Computed values

Task: estimate the r2SCAN+rVV10 result for a short-circuited CoSi₂(111)/Al₀.₆₇Sc₀.₃₃N(0001)/CoSi₂(111) capacitor with a wurtzite film and Si-terminated electrodes (8 cation planes thick, ordered alloy with zigzag chains of the rarer cation, fluorite-type CoSi2 strained to fit the film, abrupt single-domain model, polarized from bottom to top, with one N vacancy in the outermost layer at the top interface, one per 83 Å², neutral cell, planes counted from the interface that the polarization points away from) (remark: not checked against measurements; an electrode reconstructed).
Answer: defect-induced band shift relative to the Fermi level in cation plane 7 -0.14 eV and defect-induced band shift relative to the Fermi level in cation plane 8 -0.04 eV

Task: estimate the rev-vdW-DF2 result for Ir-doped Rh(100) (one substitutional dopant, site 1.8 Å below the surface).
Answer: height of Ir above the clean surface's top atoms -1.81 Å, displacement of Ir from the lattice site 0.02 Å, distance from Ir to the nearest Rh 2.64 Å, Bader charge of Ir -0.06 e and largest displacement of a host atom 0.01 Å

Q: What does DFT (r2SCAN) give for Ag in Fm3̄m, No. 225 (tensile loading in the [111] direction, uniaxial stress state) (remark: past the first instability in r2SCAN)?
A: The stiffness of the softest long-wavelength acoustic wave (at 10% tensile strain) is -1.4 GPa and the stiffness of the softest long-wavelength acoustic wave (at 17.5% tensile strain) is -8.2 GPa.

Q: What does DFT (r2SCAN) give for platinum at the coincidence boundary joining the (110) planes of molybdenum and body-centred cubic tantalum (most stable solute site, one solute atom every 0.63 nm², 9:8 match of surface cells, rotated 19.5°, Ta strained 1.1% and 1.1% in-plane) (remark: an idealized interface, with no sites tried inside the Ta; an atom of the conductor has entered the other material)?
A: The shortest Pt-Ta distance from the solute is 2.67 Å, the shortest Pt-Mo distance from the solute is 2.73 Å, the Bader charge of the Pt solute is -1.76 e and the Voronoi volume of the Pt solute is 16.7 Å³.

Task: estimate the hybrid DFT (HSE06) result for fluorine substituting for oxygen in amorphous InGaZnO₄ (in place of an O atom that was bonded to Ga at 1.84 and 1.88 Å and Zn at 2.03 Å, Fermi level at the bottom of the conduction band, with 1/2 F₂ and 1/2 O₂ as references) (remark: a learned potential made the glass; not checked against measurements; one site in one model; includes a lasting rearrangement of the glass).
Answer: formation energy (charge +1) -0.74 eV

Q: What does DFT (r2SCAN) give for an In atom (bonded to 6 O; 3.70 Å from the defect) at interstitial H (charge +1; as a hydroxyl; nearest metals In at 2.5 Å, In at 2.5 Å, In at 2.6 Å, In at 2.7 Å and In at 3.5 Å) in amorphous ternary oxide containing indium and zinc in a mole ratio of 1 to 2 (remark: not checked against measurements; a learned potential made the glass; includes a lasting rearrangement of the glass; without the cell's charged background, about 0.2 eV higher per unit of positive charge; with the core hole its sign may differ)?
A: The initial-state In 1s binding-energy shift (relative to its element's mean in the defect-free film) is -0.07 eV and the initial-state In 1s binding-energy shift (relative to the same atom without the defect) is 0.12 eV.

Q: What does PBEsol on r2SCAN+rVV10 geometries give for a freestanding (1̄11)-oriented monoclinic ZrO₂ (P21/c) thin film with a thickness of 6 cation layers (with 2 H2O taken up on each face, doped with 1 La for Zr and 1 interstitial H per 44 Å² cell, dopants in the second cation layer) (remark: not checked against measurements)?
A: The solution energy (taking up hexagonal La2O3 and H2O and giving off monoclinic ZrO2) is 0.529 eV per La.

Task: estimate the ωB97M-V/SMD//B3LYP-D4 result for the TS2 structure for aqueous-phase Sn–O scission of Sn(OH)F₂-OSn(OH)₃ (a molecular model of SnO₂) by the HF₂⁻ anion (3 further explicit waters, etchant at 1 mol/L, a path on which the metal first binds the new group; at this point: Sn-F forms, Sn-O breaks and H transfer).
Answer: Sn-O Wiberg bond order (bond to the leaving group) 0.43, intrinsic atomic orbital charge on the central Sn 2.06 e, intrinsic atomic orbital charge on the leaving O -0.85 e and Sn-F Wiberg bond order (forming bond) 0.16

Q: What does HISS give for a C dangling bond (backed by three Si) near the interface of SiO2 on the polar faces of 4H-SiC (model 2) (0.8 Å into the 4H-SiC from interface 2, the C face, (000-1), of 4H-SiC against SiO2, total charge 0, reaction: C• + H2 → C-H + H) (remark: one path at one site in one model; the start is hardly a minimum; the same calculation in HSE06 missed its lab check)?
A: The energy of the initial state relative to the neutral dangling bond alone and H2 in the gas is 0.92 eV.

Q: What does DLPNO-CCSD(T)/CBS//B3LYP-D4 plus ωB97M-V/SMD solvation give for the aqueous cleavage of the Si-H bond of Si(SiH3)3-H (a cluster model of silicon) by water (2 further explicit waters, in pure water, direct path with no adduct) (remark: this method missed its lab check)?
A: The Gibbs energy barrier at 25 °C (largest rise from the reactants or any minimum reached first) is 172.8 kJ/mol and the log10 of the Eyring rate per bond in s⁻¹ (25 °C, in pure water) is -17.5.

Q: What does hybrid DFT (HSE06) give for an O vacancy in amorphous In2O3 (in cells of 150 atoms) (remark: a learned potential made the glass; probably too shallow; leaves out levels buried in the valence band; some of its traps are shallow in r2SCAN, and may ionise in a larger cell)?
A: The standard deviation over sites of the filled Kohn-Sham defect level (charge 0) is 0.33 eV.

Q: What does DFT (r2SCAN) give for the complex formed by a P-on-In antisite defect and a Mg dopant on an In site (P_In–Mg_In) in zinc-blende InP in F4̄3m, No. 216 (charge +1, Cs symmetry, local vibrational mode: the 11th highest of 12 found about its light atoms, in a phonon gap) (remark: further local modes may be missing)?
A: The share of the mode's kinetic energy (on the defect's P) is 0.23, the share of the mode's kinetic energy (on a P 2.27 Å from the defect's P, the highest in share of 3 such) is 0.17, the share of the mode's kinetic energy (on a P 2.27 Å from the defect's P, the 2nd highest in share of 3 such) is 0.15, the share of the mode's kinetic energy (on a P 2.27 Å from the defect's P, the 3rd highest in share of 3 such) is 0.07, the share of the mode's kinetic energy (on a P 2.23 Å from the defect's P) is 0.05 and the share of the mode's kinetic energy (on the defect's Mg) is 0.02.

Task: estimate the PBEsol ΔSCF on r2SCAN+rVV10 geometries result for a C atom (bonded to O and 2 C, and to O of the surface) of intact adsorbed hexafluoroacetylacetone (enol) on adsorbate-free hexagonal La₂O₃(0001) (surface coverage 0.83 nm⁻²) (remark: its lab check passed, but had no case like this; a little less sure, as it converged slowly).
Answer: core-level C 1s binding energy (from the vacuum level of the adsorbate-free surface, calibrated to one measured line) 293.03 eV

Q: What does ωB97M-V/SMD//B3LYP-D4 with no outer waters give for [Hg(C₂H₇NO)(OH)]⁺(aq) (distorted T-shaped, singlet, ligand bound by 1 alcohol OH and 1 amine N, protonated at coordinated alcohol O; ligand, in any protonation state: ethanolamine)?
A: The intrinsic atomic orbital charge on Hg is 1.32 e, the intrinsic atomic orbital charge on the ethanolamine ligand is 0.32 e, the intrinsic atomic orbital charge on the hydroxide ligand is -0.64 e and the intrinsic atomic orbital charge on the most positive H is 0.419 e.

Task: estimate the hybrid DFT (HSE06) result for a Fe dopant on a Si site (Fe_Si) in 4H-SiC (hexagonal Si site, spin moment 3 μB in charge state +1 and 4 μB in charge state 0) (remark: the spin is unsure; from an extrapolated curve; such barriers missed their lab check, and real ones can be far lower).
Answer: classical capture barrier from the configuration-coordinate curves (hole capture at charge 0) 0.04 eV

Task: estimate the hybrid DFT (HSE06) result for a Bi dopant on a Se site (Bi_Se) in 2H-MoSe₂ in P6₃/mmc, No. 194 (remark: spin-orbit coupling matters here, and is left out; not checked against measurements).
Answer: transition level above valence band (0/-1) 0.22 eV and transition level below conduction band (0/-1) 1.19 eV